Calculated properties

[rev-vdW-DF2] SiHCl3 on Co/Si-terminated CoSi(100) with preadsorbed Cp (1.9 nm⁻²), surface cell area 1.56 nm² (remark: this method missed its lab check on clean surfaces): adsorption energy (negative if bound) = -0.69 eV
[optB88-vdW//rev-vdW-DF2] NbI5* on Si-terminated NbSi2(10-12) precovered by N(CH3)2* at 3.3 nm⁻², surface cell area 1.53 nm² (remark: the same calculation in rev-vdW-DF2 missed its lab check on clean surfaces; the search may have missed a lower arrangement of the layer): adsorption energy (negative if bound) = -2.58 eV
[r2SCAN+rVV10] N2 on aminated monoclinic HfO2(001) bearing 3.8 nm⁻² bridging NH2 and 3.8 nm⁻² bridging OH, 0.95 intact molecules per nm² (remark: not checked against measurements; the surface is metastable, as it has a lower form): adsorption energy (negative if bound) = -0.25 eV
[RPBE//rev-vdW-DF2] Mo((CH3)3CN)2(N(CH3)2)2 adsorbed on Mo(321) precovered with 9.0 NH per nm², 1.67 nm² cell (remark: the same calculation in rev-vdW-DF2 missed its lab check on clean surfaces; the layer rearranges into a higher form than its reference, and a lower one may exist; it may split as it lands; the search may have missed a lower arrangement of the layer): adsorption energy (negative if bound) = 0.85 eV
[optB88-vdW//rev-vdW-DF2] atomic I adsorbed on Al-terminated γ-TiAl(110) precovered with 7.3 I per nm², surface cell area 1.37 nm² (remark: the same calculation in rev-vdW-DF2 missed its lab check on clean surfaces; the surface itself rearranges; the layer has a lower arrangement that the search missed; the search may have missed a lower arrangement of the layer; may include a further rebuilding of the surface): adsorption energy (negative if bound) = -1.83 eV
[r2SCAN+rVV10//rev-vdW-DF2] SiH2I2 adsorbed on Si-terminated IrSi(011) (axes b < a < c) precovered with 4.4 PF3 per nm², 1.57 nm² cell (remark: the same calculation in rev-vdW-DF2 missed its lab check on clean surfaces): adsorption energy (negative if bound) = -0.42 eV
[RPBE//rev-vdW-DF2] Ru(acac)2(CO)2 adsorbed on Ru(0001) precovered with 5.7 CO per nm², 1.59 nm² cell, acac: acetylacetonate (remark: the same calculation in rev-vdW-DF2 missed its lab check on clean surfaces): adsorption energy (negative if bound) = 2.04 eV, change in adsorption energy from the clean surface (positive if weaker) = 1.52 eV
[rev-vdW-DF2//r2SCAN+rVV10] B2H6 on fluorinated bixbyite Y2O3(111) (3.1 bridging F/nm²), 0.52 intact molecules per nm² (remark: not checked against measurements; at best metastable, as a reacted form is lower in r2SCAN+rVV10): adsorption energy (negative if bound) = -0.45 eV
[RPBE//rev-vdW-DF2] Cu(hfac)2 adsorbed on Al/Cu-terminated θ-CuAl2(101), hfac: hexafluoroacetylacetonate (remark: the same calculation in rev-vdW-DF2 missed its lab check; a bond is so stretched that an adsorbate may be little more than its pieces; some starts fell apart, so it may be short-lived): adsorption energy (negative if bound) = -1.60 eV, formation energy (against Cu(s), H2O(g), CH4(g), HF(g) and H2(g)) = 22.05 eV
[r2SCAN+rVV10] ClF3 adsorbed on Si(110), with one H on each top Si atom, coverage 0.80 per nm², intact (remark: not checked against measurements; at best metastable, as a reacted form is lower in r2SCAN+rVV10): adsorption energy (negative if bound) = -0.36 eV
[r2SCAN+rVV10] acetylacetone (enol) adsorbed on AlN(0001), with three F for every four top Al atoms, 1.00 intact molecules per nm² (remark: not checked against measurements; the slab has an unscreened polarization field; a bond of the surface opens): adsorption energy (negative if bound) = -4.04 eV
[RPBE//rev-vdW-DF2] Al(CH3)2Cl(ads) on (Al,Ni)-terminated NiAl(110) with CH3(ads) already present at 7.5 nm⁻², surface cell area 0.94 nm² (remark: the same calculation in rev-vdW-DF2 missed its lab check on clean surfaces; an adsorbed state may be short-lived; the layer has a lower arrangement that the search missed): adsorption energy (negative if bound) = 0.25 eV
[rev-vdW-DF2] MoF5 adsorbed on Si-terminated Mo3Si(110) precovered with 17.7 Si per nm², 1.35 nm² cell (remark: this method missed its lab check on clean surfaces; the surface itself rearranges; the search may have missed a lower arrangement of the layer): adsorption energy (negative if bound) = -2.01 eV
[ωB97M-V//r2SCAN+rVV10] WF6 adsorbed on the clean m-ZrO2(001) surface, 0.93 intact molecules per nm² (remark: not checked against measurements; the surface is metastable, as it has a lower form; at best metastable, as a reacted form is lower in r2SCAN+rVV10; a bond of the surface opens): adsorption energy (negative if bound) = -3.68 eV
[r2SCAN+rVV10//rev-vdW-DF2] Ir(C2H4)2(C5H7O2) on C2H5-precovered Ir(111) (5.0 C2H5 per nm²), 1.61 nm² cell, acac: acetylacetonate (remark: the same calculation in rev-vdW-DF2 missed its lab check on clean surfaces): adsorption energy (negative if bound) = -0.89 eV
[r2SCAN+rVV10//rev-vdW-DF2] atomic Cl adsorbed on Al/Rh-terminated RhAl(110) precovered with 7.9 CH per nm², surface cell area 1.01 nm² (remark: the same calculation in rev-vdW-DF2 missed its lab check on clean surfaces; the surface itself rearranges; the search may have missed a lower arrangement of the layer): adsorption energy (negative if bound) = -3.65 eV, change in adsorption energy from the clean surface (positive if weaker) = 0.04 eV
[rev-vdW-DF2//r2SCAN+rVV10] atomic N adsorbed on GaN(10-10), with one NH2 on each top Ga and one H on each top N, coverage of 1.01 nm⁻² (remark: not checked against measurements; at best metastable, as a reacted form is lower in r2SCAN+rVV10): adsorption energy (negative if bound) = -1.61 eV, adsorption energy (against half a free N2 molecule) = 3.55 eV
[rev-vdW-DF2] HCl adsorbed on Al-terminated RuAl(100) precovered with 5.6 Cl per nm², 1.07 nm² cell (remark: this method missed its lab check on clean surfaces; an adsorbed state may be short-lived; the search may have missed a lower arrangement of the layer): adsorption energy (negative if bound) = -0.78 eV
[r2SCAN+rVV10] EtOH adsorbed on Ge(110), with one H on each top Ge atom, 0.74 intact molecules per nm² (remark: not checked against measurements): adsorption energy (negative if bound) = -0.26 eV
[r2SCAN+rVV10] BCl3(ads) on freestanding ML-MoSe2, 0.66 intact molecules per nm² (remark: not checked against measurements): adsorption energy (negative if bound) = -0.36 eV
[r2SCAN+rVV10] acetylacetone (enol) adsorbed on amorphous Si3N4 with 4.3 F and 4.3 NH per nm², 0.86 intact molecules per nm² (remark: not checked against measurements; one small patch, and a learned potential made the glass; the surface is metastable, as it has a lower form): adsorption energy (negative if bound) = -0.84 eV
[rev-vdW-DF2//r2SCAN+rVV10] InMe3 adsorbed on bare tetragonal SrTiO3(001), SrO-ended, 0.83 intact molecules per nm² (remark: not checked against measurements; the real surface's reconstruction is left out): adsorption energy (negative if bound) = -1.83 eV
[r2SCAN+rVV10] EtOH adsorbed on hydroxylated α-Al2O3(0001), with 5.1 terminal OH and 5.1 bridging OH per nm², 0.73 intact molecules per nm² (remark: not checked against measurements; a bond of the surface opens): adsorption energy (negative if bound) = -1.25 eV
[optB88-vdW//rev-vdW-DF2] CH3CH2CH2CH3 adsorbate on Rh(100) (remark: the same calculation in rev-vdW-DF2 missed its lab check): adsorption energy (negative if bound) = -0.64 eV, formation energy (against CH4(g) and H2(g)) = 1.31 eV